First-principles data

[HSE06] N vacancy close to the GaN(0001)/Al2SiO5 interface, 1.5 Å into the GaN from interface 1 (Ga-face (0001) GaN against Al2SiO5), site bonded to 4 Ga (remark: one site in one model; a metastable level; the defect moves or rebonds away from this site; includes a wider rearrangement of the stack; not converged with the cell's size; this method missed its lab check): transition level above valence band of amorphous Al2SiO5 (+2/+1) = 2.86 eV, transition level below conduction band of amorphous Al2SiO5 (+2/+1) = 2.85 eV